According to HSE06@PBE, Al₄CdZnO₈ (F4̄3m, cubic) has a theoretical widest band gap in the vicinity of the Fermi level of 4.750 eV and a theoretical electronic gap between occupied and empty levels of 4.750 eV.
According to PET-OMAD-S (machine-learned potential), the SnGe₂SeTe₂(112̄0) surface (P3m1, trigonal) (4.1-Å-thick slab) has a surface formation energy of 0.26 J/m2.
At the DFT-LDA level, a neutral Co-on-Ni antisite in CoNiSi4 (R-3m) (24-atom cell) shows an electronic DOS in a window of about ±0.4 eV centered on the Fermi energy of 0.217 states/eV per atom.
According to GGA-PBEsol, the Zn₂Cd₃S₂Se₃(0 1 0) surface (Cm, monoclinic) (4.2-Å-thick slab) (remark: doubtful: it includes the strain energy of another functional's geometry) has a surface formation energy of 0.37 J/m2.
According to rSCAN, the AlNb(112̄0) surface (P6̄m2, hexagonal) (10.3-Å-thick slab) (remark: doubtful: it includes the strain energy of another functional's geometry) has a surface formation energy of 1.86 J/m2.
According to GGA-PBE, Zn₃MgO₄ (Amm2, orthorhombic) has a lattice constant a of 3.277 Å, a lattice parameter b of 6.537 Å and a unit-cell parameter c of 9.208 Å.
At the DFT-LDA level, Sn_Sb in AlIn₂P₂Sb (Imm2, orthorhombic) (1 of 5 replaced) shows a theoretical electronic gap between occupied and empty levels of 0.000 eV.
According to GGA-PBE, the Tl₃AsSe₂S(0 1 0) surface (Cm, monoclinic) (9.6-Å-thick slab) has an ionization potential of 4.64 eV.
At the GGA-PBE level, the PdCs₂C₂(112̄0) surface (P3̄m1, trigonal) (8.6-Å-thick slab) shows an electron affinity χ of 1.61 eV.
At the SCAN level, the Sr₃As₄(0 1 0) surface (Fdd2, orthorhombic) (4.4-Å-thick slab) shows an electron affinity χ of 2.23 eV.
According to PBE+D3(BJ), a nanosheet of Sb₄SSeTe₄ (Pm, monoclinic) (2-layer slab) has a theoretical minimum direct band gap of 0.400 eV.
At the GGA-PBEsol level, Ti₄C₃N (Pm3̄m, cubic) shows a theoretical E_gap of 0.00 eV.
At the GGA-PBEsol level, V_N⁰ in Nb₂CN (Pmm2, orthorhombic) (32 atoms per supercell) shows a mean outward relaxation of the nearest neighbours around the defect of 0.033 Å and a maximum host-atom displacement of 0.036 Å.
At the r²SCAN level, V_Zr⁰ in ZrHf₃C₂N₂ (I4/mmm, tetragonal) (32 atoms per supercell) shows a mean outward relaxation of the nearest neighbours around the defect of 0.091 Å and a maximum host-atom displacement of 0.095 Å.
At the GGA-PBE level, Zn substituting for Ga in GaAlSbBi (P3m1) (under +0.75% of biaxial strain in the (0001) plane (on the ordered crystal's own axes), 1 in 9) shows a theoretical electronic gap between occupied and empty levels of 0.000 eV.
According to GGA-PBE, Ni₂IrCoSi₄ (P2₁/m, monoclinic) has a mass per unit volume of 7.807 g/cm3, a mean NN distance of 2.318 Å, a lattice constant a of 5.234 Å, a lattice parameter b of 3.309 Å, a unit-cell parameter c of 11.81 Å and a cell angle beta (conventional cell) of 90.12 deg.
At the GGA-PBE level, the Ti₄SiPd(112̄0) surface (P6̄m2, hexagonal) (9.0-Å-thick slab) shows a work function of 4.09 eV.
According to PW91, the MnCoKAs₂(1 0 0) surface (I4̄m2, tetragonal) (5.7-Å-thick slab) (remark: doubtful: it includes the strain energy of another functional's geometry) has a surface formation energy of 0.97 J/m2.
At the DFT-LDA level, Sn3SSe5 (Cm) (remark: doubtful: it includes the strain energy of another functional's geometry) shows a formation energy of -0.37 eV per atom.
According to HSE03, the AlGaInP₃(112̄0) surface (P3m1, trigonal) (7.9-Å-thick slab) has an electron affinity χ of 3.97 eV.
At the WC level, a nanosheet of Mn₂AsPS₆ shows a highest spin moment of any atom of 1.926 Bohr magnetons.
At the WC level, the In(0001) surface (R3̄m, rhombohedral) (9.8-Å-thick slab) (remark: doubtful: it includes the strain energy of another functional's geometry) shows a surface formation energy of 0.51 J/m2. In experiments on In (I4/mmm), the mean surface energy is 0.63 J/m² (generally measured just below the melting point).
According to PET-MAD-S 1.6 (machine-learned potential), VGaSrBaO₆ (F4̄3m, cubic) has a G_H of 107.9 GPa, a Young's modulus (Voigt–Reuss–Hill average) of 268.1 GPa and a highest Gamma-point phonon wavenumber of the calculated cell of 756.6 cm^-1.
At the MACE-MPA-0 (machine-learned potential) level, V_Mg⁰ in MgO (Fm3̄m, cubic) (54-atom supercell, O-rich conditions) shows a formation energy E_f of -0.55 eV.
According to HSE, HgCdS₂ (R3m, rhombohedral) has a theoretical minimum direct band gap of 1.053 eV.
At the GGA-PBEsol level, V_Nb⁰ in Co₂Nb (Fd3̄m, cubic) (24 atoms per supercell) (remark: doubtful) shows a net spin magnetization integrated over the cell of 0.006 Bohr magnetons, a highest spin moment of any atom of 0.000 Bohr magnetons and a spin polarization around the Fermi energy of -5.48 %.
According to r²SCAN, FeB-type TiSi (Pnma) has an electronic DOS in a window of about ±0.4 eV centered on the Fermi energy of 0.383 states/eV per atom.
According to PW91, the (101) surface of delta′-Ti2N (I41/amd) (11.2 Å film) has a work function of 1.98 eV.
According to GGA-PBEsol, Cd₃MgO₄ (Pm3̄m, cubic) has a mass per unit volume of 7.136 g/cm3, a mean NN distance of 2.313 Å, a lattice constant a of 4.627 Å, a mean bond length at the Mg site for 6-fold coordination of 2.313 Å and a mean bond length at the Cd site for 6-fold coordination of 2.313 Å.
At the MACE-MPA-0 (machine-learned potential) level, a neutral O vacancy in AuCuO (Cmme) (24-atom cell, from the pure elements) (remark: doubtful: it relaxed to a cell whose proportions differ from the given one's by over 8%) shows a formation energy E_f of 1.10 eV.
According to DFT-LDA, the CdSb(0 1 0) surface (Pbca, orthorhombic) (12.2-Å-thick slab) has a mean NN distance of 2.762 Å, a film thickness (nucleus to nucleus) of 10.13 Å and a minimum atomic pair distance r_min of 2.730 Å.
At the DFT-LDA level, Ti₂W₂S₅Te₃ (Cm, monoclinic) shows an electronic DOS in a window of about ±0.4 eV centered on the Fermi energy of 0.574 states/eV per atom.